First-principles data

With r²SCAN, we obtain for a 2D form of ReMoSe4 a work function of 4.41 eV.
Calculations on a 2D form of GeSc2Se4 (isotropic in-plane strain of +1.5%) with LDA (remark: doubtful) yield a work function of 5.38 eV.
With LDA, we obtain for a 2D form of YCI (uniaxially strained in-plane by +4.5%, normal to a shortest lattice vector) a work function of 4.78 eV.
Calculations on a sheet of WSnS2Se2 with GGA-PBEsol yield a work function of 5.39 eV.
Calculations on a sheet of ZrTe5 (+2.25% biaxial strain in its plane) with GGA-PBEsol yield a work function of 4.61 eV.
With r²SCAN, we obtain for a 2D form of C a work function of 4.28 eV.
Calculations on a sheet of PbGeSe2Te with HSE (remark: doubtful: this k-mesh is coarse for a metal) yield a work function of 5.99 eV.
With r²SCAN, we obtain for a 2D form of TaSnTe4 (isotropic in-plane strain of +3%) a work function of 5.25 eV.
With GGA-PBE, we obtain for a 2D form of MoPtS4 a work function of 5.21 eV.
Calculations on a 2D form of VSe2 (isotropic in-plane strain of +2.4%) with GGA-PBE (remark: not the ground state) yield a work function of 5.09 eV.
With LDA, we obtain for a sheet of SnSiS2Se2 (remark: doubtful) a work function of 5.98 eV.
Calculations on a sheet of ZrSnSe4 (+2.4% biaxial strain in its plane) with PW91 yield a work function of 5.99 eV.
Calculations on a 2D form of VSnSe3S (isotropic in-plane strain of -1.6%) with GGA-PBE (remark: doubtful) yield a work function of 5.43 eV.
With r²SCAN, we obtain for a 2D form of Pt2SeTe (remark: doubtful) a work function of 4.72 eV.
With GGA-PBEsol, we obtain for a 2D form of AgF2 a work function of 6.94 eV.
With LDA, we obtain for a 2D form of ZrTiSe4 (isotropic in-plane strain of -1%) a work function of 5.54 eV.